DFT results

- amorphous-phase In₂O₃, In atom (bonded to 6 O at 2.08 to 2.39 Å), defect-free, quenched sample 5: LAK on r²SCAN geometries (remark: such values missed their lab check, which had only other elements; a learned potential made the glass) indium-115 quadrupolar coupling C_Q 103 MHz
- V_N–H pair near the Si₃N₄/Al₀.₂₅Ga₀.₇₅N heterointerface on the polar faces, 1.2 Å into the amorphous Si3N4 from interface 1, the metal face, (0001), of Al0.25Ga0.75N against Si3N4: DFT-HSE06 (remark: one site in one model; this method missed its lab check) isotropic 29Si hyperfine parameter at the most spin-polarized atom in charge state +1 -420.8 MHz